Within MS1, RbLiCdS2 in P3m1 is found to have an orientationally averaged effective hole mass (harmonic average) of 0.774 m_0. Within DFT-r2SCAN, BaMg3S4 in P63/mmc (on the lattice of BaMg3Se4) is found to have a minimum optical phonon frequency ω_min at the Γ point (imaginary modes negative) of 28.81 1/cm, an average high-frequency dielectric constant of 5.010, a directionally averaged long-wavelength refractive index of 2.238 and a birefringence n_∥ − n_⊥ relative to the optic axis of 0.069. Pd7In in I4/mmm was studied in DFT-PBEsol, where its density of electronic states g(E) within roughly 0.2 eV on either side of the Fermi level equals 1.266 states/eV per atom, its G_H equals 52.22 GPa, its E_VRH equals 143.4 GPa, its single-crystal elastic constant C11 equals 223.3 GPa, its single-crystal elastic constant C12 equals 176.3 GPa and its single-crystal elastic constant C13 equals 168.2 GPa. CsYZnSe3 in Cmcm was studied in PET-OMAD-S (machine-learned potential), where its heat of formation equals -1.43 eV/atom.